Calculated properties

PBEsol ΔSCF on r2SCAN+rVV10 geometries run on bare GaN(10-10), O atom (in O4Ru; bonded to Ru, and to Ga of the surface) of reacted RuO4 (split into O3Ru (on Ga and N) and O (on Ga)), coverage 1.01 per nm² (remark: not checked against measurements; other products may be lower; less sure, as electrons probably drifted into a level that the hole pulls down) finished: chemical shift ΔEb of the oxygen 1s binding energy relative to oxygen bonded to ruthenium in RuO4 vapour = -3.96 eV
PBEsol on r2SCAN+rVV10 geometries run on (001)-oriented SrRuO3/P4mm-PbTiO3/SrRuO3 heterostructure with SrO-terminated electrodes under short-circuit boundary conditions, 17 cation planes thick, ending in TiO2, cubic perovskite SrRuO3 strained to fit the film, abrupt single-domain model, with Nb in place of all the outermost cations at its top interface, polarized away from the top interface, reached by spontaneous reversal from the opposite polarity (remark: the same calculation in HSE06 missed its lab check; sensitive to the k-mesh; carriers spilled into the film in r2SCAN+rVV10, so barriers and fields reflect a pinned band edge, not the interface; electrons in the film probably pin an interface's barrier) finished: electron barrier Φe at the interface with negative bound polarization charge = 0.26 eV, electron Schottky barrier height with polarization pointing toward the interface = -0.32 eV, p-type Schottky barrier with polarisation pointing away from the interface = 1.40 eV, Schottky barrier for holes ΦBp (P toward the contact) = 1.98 eV
PBEsol on r2SCAN geometries run on additional gallium atom in the amorphous Zn2SiO4 matrix, charge +3, mean over cells (remark: not checked against measurements; a learned potential made the glass; a lower path may be missing) finished: effective migration barrier over 10 Å, measured from the lowest site = 2.45 eV
ωB97X-D3(BJ) run on the transition state of the gas-phase protolysis Pt(CH3)3Cp + HBr → Pt(CH3)3Br + CpH, singlet path finished: length of the developing hydrogen–carbon bond = 1.92 Å, MBO of the forming H–C bond = 0.09
binary-encounter-Bethe (BEB) theory on G0W0 levels//ωB97X-D3(BJ) run on gaseous WCl2, name: tungsten dichloride (remark: not checked against measurements; a ground state's spin is unsure) finished: maximum total electron ionization cross section σ_max = 13.0 Å², electron energy at the ionization cross section maximum = 65 eV
PBEsol on HSE06 geometries run on monoclinic hafnium oxide, Si_Hf-Cu_i associate, charge 0, spin 1/2, about C1 symmetry, nucleus: O with 1 Cu at 2.08 Å and 3 Hf at 2.11 to 2.17 Å, 2.08 Å from the atom with the most spin finished: isotropic hyperfine interaction with the oxygen-17 nucleus = -48.5 MHz, A_dip(¹⁷O) (A∥ = A_iso + 2A_dip) = -7.65 MHz, net spin within the atom's Voronoi cell = 0.056 electrons
r2SCAN+rVV10 + harmonic transition-state theory on rescaled r2SCAN geometries and vibrations run on NbSi2 (niobium disilicide) in No. 180, interstitial boron (B_i) diffusion, in the slowest direction, along [001] (remark: not checked against measurements) finished: log₁₀[D(100 °C)/(m² s⁻¹)] = -39.6, log₁₀[D(400 °C)/(m² s⁻¹)] = -24.5, log₁₀[D(800 °C)/(m² s⁻¹)] = -17.6, activation energy for diffusion from the Arrhenius slope at 400 °C = 2.50 eV, log10 of the diffusion pre-exponential factor D0 (m²/s) at 400 °C = -5.8
rev-vdW-DF2 run on SiH3SiH2 adsorbed on Ru(0001) precovered with 1.3 hfac per nm², 1.59 nm² cell, hfac: hexafluoroacetylacetonate (remark: this method missed its lab check on clean surfaces; a bond is so stretched that an adsorbate may be little more than its pieces; an adsorbed state may be short-lived) finished: energy of formation from SiH4(g) and H2(g) = -4.70 eV
r²SCAN run on MoN in Pnma, P trapped at a vacancy of N, P next to 6 Mo and 6 N, including the vacancy's formation, P taken from P2 gas, removed N referred to the pure element (remark: not checked against measurements; the defect's cell may have distorted, which slightly raises its energy) finished: E_sol (no ZPE) = 1.34 eV, E_sol (with ZPE) = 1.40 eV
r2SCAN on HSE06 geometries run on rock-salt magnesium oxide, Ti_Mg-V_Mg associate, charge -1, spin 1/2, about Cs symmetry, nucleus: O with 5 Mg at 2.11 to 2.16 Å and 1 Ti at 2.14 Å, 2.14 Å from the atom with the most spin (remark: in a test radical the isotropic part was over 25% off the all-electron value) finished: isotropic hyperfine interaction with the oxygen-17 nucleus = 0.45 MHz, A_dip(¹⁷O) (A∥ = A_iso + 2A_dip) = -0.79 MHz
r2SCAN ΔSCF on r2SCAN+rVV10 geometries run on bare Pt(111) slab, surface Pt atom (bonded to 9 Pt, and to In of the adsorbate; level with the adsorbate-free surface's top heavy atom; one of 3 alike) beside reacted InMe3 (split into CH3In (on Pt) and 2 × CH3 (on Pt)), coverage 0.94 per nm² (remark: its lab check passed, but had no case like this; other products may be lower) finished: Pt 4f7/2 core-level binding energy relative to EF (calibrated against one experimental peak) = 71.03 eV, Pt 4f7/2 chemical shift referenced to the substrate's own Pt 4f7/2 line = -0.04 eV, ΔBE_initial(Pt 4f7/2) vs. substrate peak = -0.32 eV, ΔBE_final(Pt 4f7/2) vs. substrate peak = 0.28 eV
r2SCAN+rVV10//rev-vdW-DF2 run on N2O(ads) → N2(ads) + O(ads) on Ir(111) at a CO precoverage of 7.8 nm⁻², 1.03 nm² cell (remark: not checked against measurements; the layer rearranges into a higher form than its reference, and a lower one may exist) finished: ΔE of reaction with adsorbates at infinite separation = -2.18 eV